Simulation summary

orthorhombic Ba$_{2}$MgBi$_{2}$(1 1 0) surface [Cmc2$_{1}$], 14.4 Å film by r²SCAN => γ$_{surf}$ 0.66 J/m^2
hexagonal Zr$_{3}$Pt$_{2}$PdZn$_{3}$(10$\bar{1}$0) surface [P$\bar{6}$2m], 18.6 Å film by PBEsol => γ$_{surf}$ 2.17 J/m^2